Simulation summary

DFT-r2SCAN run on Mo on the Al sublattice at the Σ5 (210)[001] symmetric tilt GB of Cu3Au-type Al₃Sc, one Al atom replaced by solute per 1.12 nm² of GB, 2.9 Å from the boundary plane (remark: not checked against measurements) finished: E_seg vs. substitutional solute in bulk Al₃Sc (E_seg < 0: segregation favored) = -0.45 eV